Calculated properties

Ge (001) (H-terminated 10.1 Å slab) was studied in GGA-PBEsol, where its γ (relative to bulk and molecular H₂) equals 0.605 J/m².